crystal  symmetry  theory  mean free path of electrons at 300 K [nm]
tetragonal Pd₅TiSi  P4/mmm  phonons alone in PBEsol, at 300 K  16.3